compound, space group, system, functional, a-axis lattice constant [Å], b lattice parameter [Å], unit cell dimension c [Å], mass density [g/cm^3], mean nearest-neighbor separation [Å], minimum first-shell coordination distance d_min of Nb [Å]
NbSi4Ti2Zr, "Pmm2, #25", at p = 2.5 GPa, DFT (PBEsol), 3.624, 7.570, 4.395, 5.401, 2.604, 2.587